Simulation summary

W3TiS6Te2 (#156) by HSE06+D3(BJ) => theoretical energy gap 0.00 eV
NaKSeS (P3m1) by r²SCAN => theoretical energy gap 0.89 eV